DFT results

| Formula | Symmetry | Functional | Remark | Net magnetic moment [μB per atom] |
|---|---|---|---|---|
| antiperovskite Mn$_{3}$CuN | - | DFT-r2SCAN | the magnetic order is undecided | 2.14 |
| orthorhombic HfSe$_{5}$ | Cmcm, #63 | vdW-DF3-opt2 | - | 0.00 |
| La3BiO | Pm-3m | r2SCAN+rVV10 | - | 0.00 |
| orthorhombic Y$_{3}$HgC | Imma, #74 | DFT-r2SCAN | - | 0.00 |
| trigonal Na$_{6}$OTe$_{2}$ | P$\bar{3}$m1, #164 | DFT-r2SCAN | - | 0.00 |
| Ti6SnSb | Pm-3 | DFT-r2SCAN | - | 0.78 |
| tetragonal BaPr$_{2}$PdO$_{5}$ | P4/mbm, #127 | DFT-r2SCAN | 4f moments left out | 0.00 |
| tetragonal LuCu$_{2}$ | I4/mmm, #139 | DFT-r2SCAN | - | 0.00 |